Simulation summary

low-density amorphous InGaZnO4 (4.75 g/cm³), O atom (bonded to 2 Ga and 1 Zn at 1.84 to 1.95 Å), quenched sample no. 6, free of defects
functional: r2SCAN with semicore states
remark: such values missed their lab check; a learned potential made the glass
C_Q(¹⁷O): 4.88 MHz